First-principles data

| compound | symmetry | system | theory | remark | M_tot per cell [μB] | maximum site-projected spin moment [μB] |
|---|---|---|---|---|---|---|
| AgInSe2 | R-3m, #166 | manganese dopant on a silver site, 14.3% Mn substitution | r2SCAN+rVV10 | doubtful: the moment doesn't fit the electron count, so bands are partly filled on this k-mesh | 5.027 | 4.545 |
| Ga2SeS | R3m | neutral Se-on-Ga antisite (next to 1 Ga and 3 Se), 28-atom cell | r2SCAN+D3(BJ) | - | 3 | 0.594 |